- gaseous S(OH)(OtBu), name: (tert-butoxo)(hydroxo)sulfur: ωB97M-V//ωB97X-D3(BJ) S 3p share of the extra electron's orbital in the rearranged anion 63 %, O 2p share of the extra electron's orbital in the rearranged anion 33 %, root-mean-square radius of the extra electron's orbital in the rearranged anion 1.6 Å